DFT results

compound; symmetry; method; result
KNaTeO3·3H2O; P31c, trigonal; r²SCAN+rVV10; theoretical minimum direct band gap 4.56 eV
VFe2AgO6; Fdd2, orthorhombic; GGA-PBE; "D_calc 3.68 g/cm^3; energy relative to competing phases 7 meV atom⁻¹; crystal binding energy relative to isolated atoms 5.13 eV per atom"